PbGe3Se6 in Pm by PET-OMat-S (machine-learned potential) (remark: doubtful: it includes the strain energy of another functional's geometry) -> formation energy referenced to the R-3m phases of Ge2Se3 and Pb2Se3 40.51 meV atom⁻¹